Computed values

compound & space group & case & theory & result \\
\hline
orthorhombic TiNbMoGa intermetallic & Cmm2, no. 35 & - & r2SCAN & unit-cell edge length a 4.631 Å; lattice parameter b 4.632 Å; lattice parameter c 6.018 Å; calculated density 7.884 g/cm³; nearest-neighbor distance averaged over all atoms 2.744 Å; mean nearest-neighbour (NN) distance of titanium for a coordination number of 14 2.935 Å \\
KNa2ZnH5 & Immm & - & PET-OMat-S (machine-learned potential) & V/N 13.3 Å³/atom \\
trigonal Al$_{6}$As$_{5}$Sb & P3m1, no. 156 & biaxially strained by +3% in the (0001) plane & PET-OMat-S+D3(BJ) (machine-learned potential) & V/N 24.8 Å³/atom \\
monoclinic Ge$_{2}$SSe$_{3}$ & Cm, no. 8 & biaxially strained by -2.4% in the (001) plane & HSE06+D3(BJ) & lowest ω$_{opt}$(Γ) (< 0 if imaginary) 69.37 1/cm \\
orthorhombic zirconium molybdenum tungsten nitride ZrMoW$_{2}$N$_{2}$ & Amm2, no. 38 & - & PBEsol & E$_{form}$ -0.51 eV per atom \\
rhombohedral scandium yttrium aluminum nitride Sc$_{2}$YAl$_{2}$N$_{5}$ & R3m, no. 160 & - & EV93 & CBM effective mass 0.32 m_e \\
rock-salt CaO & Fm-3m, no. 225 & biaxially strained by -1% in the (111) plane & PBEsol & lowest ω$_{opt}$(Γ) (< 0 if imaginary) 285.9 1/cm \\
orthorhombic Nb$_{5}$Ru intermetallic & Cmmm, no. 65 & - & PBEsol & lowest ω$_{opt}$(Γ) (< 0 if imaginary) 120.8 1/cm \\